Computed values

| Compound | Case | Functional | Remark | Result |
|---|---|---|---|---|
| α-cristobalite SiO₂(101) with a single-silanol density of 4.9 nm⁻² | reaction O-BCl2* + N2H4 → O-BCl(NHNH2)* + HCl (co-reactant's ligand exchange; following O-H* + BCl3 → O-BCl2* + HCl; the grafted B is bonded to one O of the surface), 1.63 nm² surface cell | HSE06-D3(BJ)//r²SCAN+rVV10 | the saddle covers only part of the step | computed thin-slab band gap with surface states for the activated complex 6.13 eV |
| Ge(100)-(2×1), with one H on each dimer atom | etch step (*Ge)2(*GeH)Ge• + PF5(g) → (*Ge)2(*GeH)GeF + PF4(g) (the dangling bond taking F from PF5), 1.28 nm² cell | HSE06-D3(BJ)//r²SCAN+rVV10 | its k-points omit Γ, so the gap may be too wide | computed thin-slab energy gap before the reaction step, taking surface states into account 1.09 eV; vacuum-referenced highest occupied eigenvalue of the slab prior to the step -5.11 eV; slab LUMO energy vs. vacuum before the reaction step -4.02 eV |
| Si(100)-(2×1), with one H on each dimer atom | etch step (*Si)2(*SiH)SiI + HI(g) → (*Si)(*SiH)SiI2 + *SiH (HI breaking the Si-Si back bond), 1.18 nm² cell | r²SCAN+rVV10 | its k-points omit Γ, so the gap may be too wide | computed thin-slab energy gap before the reaction step, taking surface states into account 1.68 eV; computed electronic band gap of the thin slab in the transition structure, with surface states included 1.45 eV; computed thin-slab band gap including surface states with the products adsorbed 1.27 eV |